With HSE06-D3(BJ)//r2SCAN+rVV10, we obtain for the etch step (*N)2(*NH)Si(OCH3) + H2O(g) → (*N)2Si(OCH3)(OH)···*NH2 (H2O adding across the Si-N back bond (to *NH)) on β-Si3N4(0001) with surface group densities of 6.0 nm⁻² for NH2 and 6.0 nm⁻² for NH (1.50 nm² slab model) a computed E_gap (thin slab, incl. surface states, before reaction) of 4.23 eV, an E_HOMO (slab, before reaction, vs. vacuum) of -4.88 eV, an E_LUMO (slab, before reaction, vs. vacuum) of -0.65 eV, a computed gap between the highest occupied and lowest unoccupied levels of the thin slab at the TS, including surface states of 4.29 eV and a computed post-reaction thin-slab bandgap (products adsorbed, surface states included) of 4.29 eV.